Within r²SCAN, a neutral V-on-Ti antisite in TiVO4 (Cmmm) (24-atom cell, from the pure elements) (remark: doubtful: it includes the strain energy of another functional's geometry) is found to have an energy of formation of 1.74 eV. A neutral In vacancy in InGa2P3 (I-4m2) (30-atom cell, from the pure elements) was studied in PET-OMat-S (machine-learned potential), where its energy of formation equals 3.57 eV. Within r²SCAN, a neutral O vacancy (site 4 of 6) in HfZr3O8 (Amm2) (24-atom cell, from the pure elements) is found to have an energy of formation of 6.35 eV. A neutral O vacancy defect (4-fold site) in tetragonal SrTiO$_3$ (I4/mcm, no. 140) (supercell size: 40 atoms, reference: pure elements) was studied in GGA-PBE, where its energy of formation equals 5.11 eV. Within DFT-LDA, a neutral vanadium-on-Mo antisite in VMoN$_2$ (P-3m1, no. 164) (supercell size: 36 atoms, reference: pure elements) (remark: doubtful: it includes the strain energy of another functional's geometry) is found to have an energy of formation of -1.07 eV. Within MACE-MPA-0 (machine-learned potential), a neutral In-on-Ga antisite (site 5 of 5) in InGa$_5$N$_6$ (Cm, no. 8) (supercell size: 36 atoms, reference: pure elements) is found to have an energy of formation of 1.44 eV. A neutral Cl vacancy in Ag2ClBr (R-3m) (under -1.5% of biaxial strain in the (0001) plane ({111} on the underlying cubic axes), 28-atom cell, from the pure elements) was studied in PET-OMAD-S (machine-learned potential), where its energy of formation equals 2.53 eV. Within GGA-PBEsol, a neutral Ge vacancy in Ge-IV (supercell size: 32 atoms, reference: pure elements) is found to have an energy of formation of 1.04 eV. As measured, Ge (Fd-3m) has a vacancy formation energy of 192.9 kJ/mol. A neutral Ti-on-Ta antisite in TaTi$_3$Si$_2$Ge$_2$ (Pmmm, no. 47) (supercell size: 32 atoms, reference: pure elements) was studied in r²SCAN (remark: doubtful: it includes the strain energy of another functional's geometry), where its energy of formation equals -0.75 eV. A neutral Al vacancy defect in RbKAl$_2$F$_8$ (Cmmm, no. 65) (supercell size: 24 atoms, reference: pure elements) was studied in GGA-PBEsol, where its energy of formation equals 16.26 eV. Within GGA-PBE, a neutral As-on-Pd antisite in CeMg2Si2-type BaPd$_2$As$_2$ (supercell size: 30 atoms, reference: pure elements) is found to have an energy of formation of 1.18 eV. Within GGA-PBE, a neutral Mo vacancy defect (site 2 of 2) in MoN (P6$_3$/mmc, no. 194) (N-rich limit, 32-atom supercell) (remark: doubtful) is found to have an energy of formation of -0.92 eV.